Task: estimate the HSE06 result for Mg on Hf's site next to interstitial Li in monoclinic HfO2 (P21/c) (charge 0, spin 1/2, about C1 symmetry, nucleus: O with 1 Li at 1.97 Å and 3 Hf at 2.08 to 2.25 Å, 2.63 Å from the atom with the most spin) (remark: this charge is never the stable one).
Answer: isotropic ¹⁷O hyperfine constant A_iso -12.5 MHz, ¹⁷O anisotropic HFCC A_aniso (A∥ = A_iso + 2A_aniso) -9.80 MHz, Voronoi spin population of the atom 0.056 electrons, s-orbital spin population in the atom's PAW sphere 0.002 electrons and PAW-sphere p spin population of the atom 0.050 electrons

Task: estimate the r2SCAN on HSE06 geometries result for Mg on Ti's site next to a vacancy of O in rutile TiO2 (P42/mnm) (charge +1, spin 1/2, about C1 symmetry, nucleus: O with 2 Ti at 1.99 to 2.24 Å and 1 Mg at 2.00 Å, with the most spin) (remark: this charge is never the stable one; in a test radical the isotropic part was over 25% off the all-electron value).
Answer: isotropic ¹⁷O hyperfine constant A_iso -94.6 MHz and ¹⁷O anisotropic HFCC A_aniso (A∥ = A_iso + 2A_aniso) -117 MHz

Q: What does PBEsol on HSE06 geometries give for the Hf–S complex (Hf_Si–S_O) in quartz (SiO2) (P3_221, no. 154) (charge +3, spin 1/2, about C1 symmetry, nucleus: O with 1 Si at 1.66 Å and 1 Hf at 1.89 Å, 2.93 Å from the atom with the most spin)?
A: The isotropic ¹⁷O hyperfine constant A_iso is -6.39 MHz, the ¹⁷O anisotropic HFCC A_aniso (A∥ = A_iso + 2A_aniso) is -2.81 MHz, the ¹⁷O quadrupole coupling constant is -2.74 MHz and the Voronoi spin population of the atom is 0.024 electrons.

Task: estimate the DD-PBE0 on HSE06 geometries result for interstitial H next to interstitial H in theta-Al2O3 (C2/m) (charge +1, spin 1/2, about C1 symmetry, nucleus: O with 3 Al at 1.77 to 1.87 Å, 2.19 Å from the atom with the most spin) (remark: this charge is never the stable one).
Answer: isotropic ¹⁷O hyperfine constant A_iso -41.4 MHz, ¹⁷O anisotropic HFCC A_aniso (A∥ = A_iso + 2A_aniso) -7.80 MHz, ¹⁷O quadrupole coupling constant 2.96 MHz and Voronoi spin population of the atom 0.043 electrons

Q: What does DD-PBE0 on HSE06 geometries give for Y on La's site next to Zr on La's site in hexagonal La2O3 (P-3m1) (charge 0, spin 1/2, about Cs symmetry, nucleus: O with 1 Zr at 2.12 Å, 1 Y at 2.25 Å and 2 La at 2.43 Å, 2.12 Å from the atom with the most spin) (remark: this charge is never the stable one)?
A: The isotropic ¹⁷O hyperfine constant A_iso is -3.81 MHz, the ¹⁷O anisotropic HFCC A_aniso (A∥ = A_iso + 2A_aniso) is -4.55 MHz, the ¹⁷O quadrupole coupling constant is -0.53 MHz and the Voronoi spin population of the atom is 0.065 electrons.

Q: What does HSE06 give for Bi on the Hf site (Bi_Hf) in zircon-type HfSiO4 (charge 0, spin 1/2, about D2d symmetry, nucleus: O with 1 Si at 1.63 Å, 1 Hf at 2.20 Å and 1 Bi at 2.21 Å, 2.21 Å from the atom with the most spin, mean of 4 alike)?
A: The isotropic ¹⁷O hyperfine constant A_iso is -64.3 MHz, the ¹⁷O anisotropic HFCC A_aniso (A∥ = A_iso + 2A_aniso) is -16.7 MHz, the ¹⁷O quadrupole coupling constant is 4.05 MHz, the asymmetry parameter η is 0.80, the Voronoi spin population of the atom is 0.098 electrons and the s-orbital spin population in the atom's PAW sphere is 0.008 electrons.

Q: What does r2SCAN on HSE06 geometries give for the S–S complex (S_O–S_O) in beta-Ga2O3 (C2/m, no. 12) (charge +1, spin 1/2, on the O site with 3 Ga at a mean 1.91 Å and the O site with 3 Ga at a mean 1.91 Å, about Ci symmetry, nucleus: O with 3 Ga at 1.84 to 1.95 Å, 3.14 Å from the atom with the most spin, mean of 2 alike) (remark: this charge is never the stable one; in a test radical the isotropic part was over 25% off the all-electron value)?
A: The isotropic ¹⁷O hyperfine constant A_iso is -7.61 MHz and the ¹⁷O anisotropic HFCC A_aniso (A∥ = A_iso + 2A_aniso) is -2.57 MHz.

Task: estimate the PBEsol on HSE06 geometries result for Ga on Mg's site next to a vacancy of Mg in MgO (Fm-3m) (charge +1, spin 1, about C2v symmetry, nucleus: O with 6 Mg at 2.08 to 2.15 Å, 2.93 Å from the atom with the most spin, mean of 4 alike).
Answer: isotropic ¹⁷O hyperfine constant A_iso -0.64 MHz, ¹⁷O anisotropic HFCC A_aniso (A∥ = A_iso + 2A_aniso) -3.21 MHz, ¹⁷O quadrupole coupling constant -0.71 MHz and Voronoi spin population of the atom 0.041 electrons

Task: estimate the DD-PBE0 on HSE06 geometries result for the H–H complex (H_i–H_i) in zircon (ZrSiO4) (charge +1, spin 1/2, about C1 symmetry, nucleus: O with 1 Si at 1.62 Å and 2 Zr at 2.22 to 2.25 Å, 2.25 Å from the atom with the most spin) (remark: this charge is never the stable one).
Answer: isotropic ¹⁷O hyperfine constant A_iso 4.94 MHz, ¹⁷O anisotropic HFCC A_aniso (A∥ = A_iso + 2A_aniso) -1.79 MHz, ¹⁷O quadrupole coupling constant 2.97 MHz and Voronoi spin population of the atom 0.033 electrons

Task: estimate the DD-PBE0 on HSE06 geometries result for the Ti–Y complex (Ti_Zr–Y_Zr) in monoclinic ZrO2 (P2_1/c, no. 14) (charge 0, spin 1/2, about C1 symmetry, nucleus: O with 3 Zr at 2.06 to 2.15 Å, 2.7 Å from the atom with the most spin) (remark: a lower, rearranged state exists).
Answer: isotropic ¹⁷O hyperfine constant A_iso -4.72 MHz, ¹⁷O anisotropic HFCC A_aniso (A∥ = A_iso + 2A_aniso) -5.26 MHz, ¹⁷O quadrupole coupling constant 0.60 MHz and Voronoi spin population of the atom 0.029 electrons

Q: What does PBEsol on HSE06 geometries give for vanadium on the Ge site in argutite (GeO2) (charge -1, spin 1, about D2h symmetry, nucleus: O with 2 Ge at 1.84 Å and 1 V at 1.97 Å, 1.97 Å from the atom with the most spin, mean of 2 alike)?
A: The isotropic ¹⁷O hyperfine constant A_iso is 4.72 MHz, the ¹⁷O anisotropic HFCC A_aniso (A∥ = A_iso + 2A_aniso) is 0.88 MHz, the ¹⁷O quadrupole coupling constant is 5.93 MHz and the Voronoi spin population of the atom is 0.004 electrons.

Q: What does r2SCAN on HSE06 geometries give for the Al–C complex (Al_Zr–C_O) in HfZrO4 (Pc, no. 7) (polar orthorhombic phase, Hf and Zr in alternate (001) planes, charge 0, spin 1/2, on the O site with 1 Hf and 2 Zr at a mean 2.11 Å, about C1 symmetry, nucleus: O with 1 Zr at 2.03 Å and 2 Hf at 2.04 to 2.12 Å, 3.07 Å from the atom with the most spin) (remark: in a test radical the isotropic part was over 25% off the all-electron value)?
A: The isotropic ¹⁷O hyperfine constant A_iso is -11.0 MHz and the ¹⁷O anisotropic HFCC A_aniso (A∥ = A_iso + 2A_aniso) is -1.98 MHz.

Task: estimate the PBEsol on HSE06 geometries result for Cu on the Y site (Cu_Y) in C-type Y2O3 (charge +1, spin 1/2, on the Y site with 6 O at a mean 2.28 Å, about C1 symmetry, nucleus: O with 3 Y at 2.27 to 2.37 Å, with the most spin).
Answer: isotropic ¹⁷O hyperfine constant A_iso -22.7 MHz, ¹⁷O anisotropic HFCC A_aniso (A∥ = A_iso + 2A_aniso) -89.0 MHz, ¹⁷O quadrupole coupling constant -9.99 MHz and Voronoi spin population of the atom 0.610 electrons

Q: What does DD-PBE0 on HSE06 geometries give for Tc on the Zn site in wurtzite ZnO (P63mc) (charge +3, spin 1, about C3v symmetry, nucleus: O with 4 Zn at 1.90 to 2.00 Å, 4.36 Å from the atom with the most spin, mean of 6 alike)?
A: The isotropic ¹⁷O hyperfine constant A_iso is -0.81 MHz, the ¹⁷O anisotropic HFCC A_aniso (A∥ = A_iso + 2A_aniso) is -0.36 MHz, the ¹⁷O quadrupole coupling constant is -0.83 MHz and the Voronoi spin population of the atom is 0.003 electrons.

Q: What does PBEsol on HSE06 geometries give for Cd on Ga's site next to O on P's site in zinc-blende GaP (F-43m) (charge -1, spin 1/2, about C3v symmetry, nucleus: O with 3 Ga at 2.05 Å and 1 Cd at 2.43 Å, part of the defect, 2.05 Å from the atom with the most spin) (remark: this charge is never the stable one; probably depends on the cell's size)?
A: The isotropic ¹⁷O hyperfine constant A_iso is -349 MHz, the ¹⁷O anisotropic HFCC A_aniso (A∥ = A_iso + 2A_aniso) is -0.62 MHz, the ¹⁷O quadrupole coupling constant is 3.42 MHz and the Voronoi spin population of the atom is 0.085 electrons.